Calculated properties

[DFT (PBEsol)] Ca,W-codoped polar orthorhombic HfO₂ (Pca2₁) with 3.12% Ca and 3.12% W on the cation sites, stress-free, one quasi-random Hf30CaWO64 cell, single domain, axis 1 the long one and 3 along the polarization as counted from fluorite (remark: not checked against measurements): elastic stiffness constant C11 = 363 GPa, elastic stiffness constant C22 = 384 GPa, elastic stiffness constant C33 = 373 GPa, elastic stiffness constant C23 = 127 GPa, elastic stiffness constant C13 = 110 GPa, elastic stiffness constant C12 = 142 GPa
[r2SCAN meta-GGA] amorphous mixed oxide of indium, gallium and zinc in the atomic proportions 5:1:6, Zn atom (with a share of the trapped electrons; neighbours O at 1.93, 2.01 and 2.09 Å; nearest metal In at 2.62 Å; 4.12 Å from the defect) at interstitial H (charge -1; as a hydroxyl; nearest metals Ga at 2.4 Å, In at 2.5 Å, Ga at 2.5 Å, Zn at 2.6 Å and Zn at 2.6 Å) (remark: such values missed their lab check; a learned potential made the glass; it may ionize in a larger cell; metals trap two of the electrons, and in HSE06 such forms are almost never as stable as charge +1; includes a lasting rearrangement of the glass; the sign means little, as η is near 1): ⁶⁷Zn quadrupole coupling C_Q (eQV_zz/h) = -15.3 MHz, asymmetry η_Q of the quadrupole coupling tensor = 0.96
[r2SCAN meta-GGA] NTa (space group #187), In diffusion by exchange with a vacancy, on N's site, paired with a vacancy of N, rich limits set by the pure elements or spontaneous vacancies, ignoring other compounds (remark: this method missed its lab check; may not be converged with the cell's size; a structure wasn't relaxed in its final electronic state; diffusion in real samples may be far faster): Q with thermal equilibrium vacancies (Ta-rich limit) = 5.78 eV, Q with thermal equilibrium vacancies (N-rich limit) = 8.43 eV
[r2SCAN with semicore states] amorphous gallium-zinc oxide (5:1 Ga:Zn), Ga atom (bonded to 4 O at 1.82 to 1.89 Å) (the higher in coupling of 2 such), defect-free, quenched sample 7 (remark: such values missed their lab check; a learned potential made the glass): ⁷¹Ga C_Q = 20.6 MHz
[rev-vdW-DF2] Mo(CH₃NCH₂) adsorbed on silicon-terminated Mo₃Si(110) after deposition of 17.7 at./nm² of silicon, 1.35 nm² cell (remark: the surface itself rearranges; the search may have missed a lower arrangement of the layer): d_min(Mo–Si), adsorbate Mo to surface Si = 2.49 Å, shortest Mo(adsorbate)–Mo(surface) bond length = 3.35 Å, d_min(N–Si), adsorbate N to surface Si = 1.92 Å, internal Mo-C bond length of the adsorbate = 2.21 Å, internal C-H bond length of the adsorbate = 1.10 Å, internal Mo-N bond length of the adsorbate = 2.14 Å
[PBEsol on HSE06 geometries] hexagonal La₂O₃ (space group #164), Zn dopant on a La site (ZnLa), charge +1, spin 1, about Cs symmetry, nucleus: La with 7 O at 2.34 to 2.79 Å, 2.79 Å from the atom with the most spin, mean of 2 alike (remark: a lower, rearranged state exists): spin density integrated over the atom's Voronoi cell = -0.005 electrons
[HSE06 hybrid DFT] diamond (C), Be-S pair (BeC–SC), in its lowest form at each charge: lowest principal elastic dipole moment at charge 0 (positive sign: defect expands the lattice) = 23.8 eV, middle principal value of the elastic dipole tensor P_ij at q = 0 (positive = expands the crystal) = 32.5 eV, elastic dipole tensor, max. principal value (q = 0, > 0 for expansion) = 32.5 eV
[r2SCAN meta-GGA] AlN (space group #216), (110) slab, 18.5 Å slab, relaxed in the 1×1 cell, cut between atomic planes 1.54 Å apart, with Al and N outermost on both sides, for the outermost N atom: outward relaxation relative to the bulk-terminated position = -0.02 Å, lateral atomic relaxation from the bulk-truncated position = 0.04 Å, Bader charge = -2.34 e, minimum N-Al distance = 1.779 Å
[transition-state theory with Eckart tunneling on ωB97M-V//ωB97X-D3(BJ)] gas-phase ligand-exchange reaction SiHCl₂CH₂CH₃ + Zn(C₂H₅)₂ → SiHCl(CH₂CH₃)₂ + Zn(C₂H₅)Cl (remark: not checked against measurements): log10 of the ratio of reaction rate to collision rate at 100 °C in the high-pressure limit = -19.1, log10 of the ratio of reaction rate to collision rate at 200 °C in the high-pressure limit = -16.4, log10 of the ratio of reaction rate to collision rate at 300 °C in the high-pressure limit = -14.7, log10 of the ratio of reaction rate to collision rate at 400 °C in the high-pressure limit = -13.5
[r2SCAN meta-GGA] amorphous mixed oxide of indium, gallium and zinc in the atomic proportions 2:1:3, O atom (bonded to 2 Ga and 1 Zn; to 1 In, 2 Ga and 1 Zn without the defect; 3.91 Å from the defect) at interstitial H (charge -1; as a hydroxyl; nearest metals Zn at 2.6 Å, Zn at 2.6 Å, In at 2.6 Å, In at 2.8 Å and In at 2.8 Å) (remark: such values missed their lab check; a learned potential made the glass; it may ionize in a larger cell; metals trap two of the electrons, and in HSE06 such forms are almost never as stable as charge +1; includes a lasting rearrangement of the glass): ¹⁷O quadrupole coupling C_Q (eQV_zz/h) = 4.15 MHz, asymmetry η_Q of the quadrupole coupling tensor = 0.77
[rev-vdW-DF2] Zr substituting for one Ti atom at a depth of 4.0 Å in Al-terminated Al₃Ti(110) (remark: this method missed its lab check on pure metals): ΔE_sub (Zr from Zr(s), Ti to Ti(s)) = -0.12 eV
[r2SCAN+rVV10] pristine rutile GeO₂(110) after substitution of 2 F for each of 8.4 O/nm², 1.07 nm² cell (remark: sensitive to the slab's thickness): modification-induced vacuum level shift, measured against the potential deep inside the slab = 1.34 eV
[DFT (PBEsol)] Mg-doped zinc-blende ZnS (50% of cations replaced), stress-free, one quasi-random Zn24Mg24S48 cell (remark: not checked against measurements): energy relative to the wurtzite phase = 5.2 meV per formula unit
[r2SCAN with half a core hole] amorphous indium-gallium oxide (1:2 In:Ga), O atom (of a hydroxyl; neighbours Ga at 2.09 Å (which has 5 O), In at 2.23 Å (5 O), In at 2.35 Å (6 O); H at 1.007 Å; 1.01 Å from the defect) at interstitial H (charge +1; as a hydroxyl; nearest metals Ga at 2.3 Å, In at 2.4 Å, In at 2.6 Å, Ga at 2.7 Å and In at 2.9 Å), 1 eV broadening, energy scale calibrated to ZnO's measured peak (remark: such values missed their lab check; a learned potential made the glass): O K-edge onset energy (σ = 0.25 Mb) = 533.04 eV, O K-edge XAS centroid (528–548 eV) = 540.18 eV, X-ray absorption peak energy E_p (O K edge, 1st of 4 peaks) = 534.3 eV, hν at the 2nd of 4 O K-edge absorption maxima = 536.1 eV, position of the 3rd of 4 oxygen K-edge X-ray absorption peaks = 540.1 eV, position of the 4th of 4 absorption peaks at the O K edge = 542.8 eV
[ωB97M-V//ωB97X-D3(BJ)] gaseous RuCl2F3: ground-state spin multiplicity = 4
[rev-vdW-DF2//r2SCAN+rVV10] bulk PdCl2 (space group Pnnm), etch reaction PdCl2(s) + H2(g) → PdHCl(g) + HCl(g) (remark: only r2SCAN+rVV10 has a lab check's verdict): ΔE_rxn per atom removed (overall reaction) = 2.79 eV
[HSE06 (relaxed in HSE06)] (O₂)_i in a-GaZnO (Ga:Zn = 1:1), at a site beside a void where it rests at charge 0 as a triplet O2 molecule, with O bonded to Zn at 2.33 Å, and O bonded to no metal (remark: a learned potential made the glass; not checked against measurements, and a related check on crystals missed; one site in one model): (1-/0) thermodynamic transition level below the conduction band edge = 1.39 eV
[DD-PBE0] interstitial H in amorphous In-Si oxide (In:Si = 14:1) (remark: a learned potential made the glass; leaves out levels buried in the valence band): site-to-site standard deviation of the filled Kohn-Sham H level, q = -1 = 0.19 eV
[RPBE on r2SCAN+rVV10 geometries] a shorted capacitor of wurtzite Al0.67Sc0.33N (0001) on W(110) and under Al(111), 8 cation planes thick, ordered alloy with zigzag chains of the rarer cation, bcc W and fcc Al strained to fit the film, abrupt single-domain model, polarized away from the top interface (remark: not checked against measurements; an electrode reconstructed): E_⊥ in the film (normal to the film plane, negative if opposing P) = 2.6 MV/cm
[r2SCAN on r2SCAN+rVV10 geometries] free-standing (110)-cut membrane of rutile-structured TiO₂ (P42/mnm) comprising 6 cationic layers, 2×1 cell, bare, doped with 1 Ta for Ti and 1 N for O per 38 Å² cell, dopants in the second cation layer (remark: not checked against measurements): solution energy (taking up monoclinic TaON and giving off rutile TiO2) = 0.509 eV per Ta, vacuum-level offset of the doped film minus that of the undoped film (dopant-side face relative to the opposite face) = 0.11 eV
[PBE0-D3(BJ)//ωB97X-D3(BJ)] an intermediate of the gas-phase ligand exchange PtH2(CH3)Cp + AlH3 → PtH3Cp + AlH2(CH3), singlet, with both the old and the new bonds (remark: not checked against measurements): enthalpy minus the summed enthalpies of the isolated reactants, all at 298 K = -37.8 kJ/mol
[G0W0 from r2SCAN + r2SCAN relaxation energies] Zn4SeS3 (space group P-43m), interstitial Pd, an ordered alloy (remark: a lower state may be missing; less sure for a partly filled d or f shell; the host's gap may be too narrow; not converged with the cell's size; not checked against measurements): (0/1+) thermodynamic transition level above the valence band edge = 1.12 eV
[PBEsol on HSE06 geometries] cubic boron nitride (space group F-43m), copper at the boron position, charge +1, spin 3/2, about Td symmetry, nucleus: N with 3 B at 1.54 Å and 1 Cu at 1.80 Å, 1.8 Å from the atom with the most spin, mean of 4 alike: isotropic part of the nitrogen-14 hyperfine tensor = 3.21 MHz, nitrogen-14 anisotropic hyperfine parameter (A∥ − a)/2 = 5.12 MHz, e²Qq/h (¹⁴N) = 0.62 MHz, spin density integrated over the atom's Voronoi cell = 0.313 electrons
[optB88-vdW//rev-vdW-DF2] the reaction Mo(CH3C(O)CC(CH3)O)(acac)* → Mo(acac)* + CH3C(O)CC(CH3)O* on Mo(110) precovered with 11.4 O per nm², 1.75 nm² cell, acac: acetylacetonate (remark: the same calculation in rev-vdW-DF2 missed its lab check on clean surfaces' barriers; the layer has a lower arrangement that the search missed; the layer rearranges into a higher form than its reference, and a lower one may exist; the barrier may be too low, as DFT didn't follow the whole path): reverse barrier height, E_b,rev, from products at infinite separation on the surface = 2.85 eV